Simulation summary

According to OFR2, Cu₈NiCo₃ in P3̄m1 (remark: doubtful: it includes the strain energy of another functional's geometry) has a formation enthalpy of 0.08 eV atom⁻¹.